Computed values

amorphous SiO$_2$ with 4.1×10¹⁴ OH/cm², GeCl4 adsorbed, 1.45 nm² cell; ωB97M-V//r²SCAN+rVV10 (remark: not checked against measurements; one patch of a glass that a learned potential made; the reference surface relaxed to a lower form; the slab has a lower form); energy of molecular adsorption, with negative values meaning bound: -0.64 eV
amorphous Al2O3 with 7.2 OH per nm², MoO2Cl2 adsorbed on a full inhibitor layer of acetylacetone (enol) (bound by Hacac + OH* → C5H7O2* + H2O; 3.6 per nm²), 1.11 nm² cell; rev-vdW-DF2//r²SCAN+rVV10 (remark: not checked against measurements; one patch of a glass that a learned potential made; the slab has a lower form); energy of molecular adsorption, with negative values meaning bound: -0.35 eV
clean W(110), tricarbonyl(cycloheptatriene)molybdenum adsorbed on a full inhibitor layer of aniline (bound by aniline → C6H6N* + ½ H2; 2.0 per nm²), less one molecule per cell,, 1.48 nm² cell; optB88-vdW//r²SCAN+rVV10 (remark: not checked against measurements; the adsorbed molecule has taken so much charge that it has all but reacted); energy of molecular adsorption, with negative values meaning bound: -4.83 eV
amorphous Si$_3$N$_4$ film surface with NH$_2$ and NH site densities of 4.3 and 4.3 nm⁻², respectively, tetrakis(dimethylamido)hafnium adsorbed on a full inhibitor layer of acetic acid (bound by AcOH + NH2* → C2H3O2* + NH3; 4.3 per nm²), less one molecule per cell,, 1.16 nm² cell; optB88-vdW//r²SCAN+rVV10 (remark: not checked against measurements; one patch of a glass that a learned potential made; the slab has a lower form); energy of molecular adsorption, with negative values meaning bound: -1.29 eV
bare Ru(0001), tetrakis(tert-butoxo)hafnium adsorbed on a full inhibitor layer of trimethoxy(propyl)silane (bound by Si(nPr)(OMe)3 → SiC6H15O3* + ½ H2; 1.9 per nm²), less one molecule per cell,, 1.57 nm² cell; r²SCAN+rVV10 (remark: not checked against measurements); energy of molecular adsorption, with negative values meaning bound: -1.26 eV
clean TiN(100), MoO2Cl2 adsorbed on a full inhibitor layer of trimethoxy(phenyl)silane (bound by SiPh(OMe)3 → SiC8H11O2* + CH3O*; 1.1 per nm²), 1.78 nm² cell; rev-vdW-DF2//r²SCAN+rVV10 (remark: not checked against measurements; its electronic state is in doubt); energy of molecular adsorption, with negative values meaning bound: -4.45 eV